DFT results

Compound & Symmetry & Theory & Electronic density of states near the Fermi level (within about 0.4 eV) [states/eV per atom] \\
\hline
Au₄In₃Sb & No. 25 & PBEsol & 0.343 \\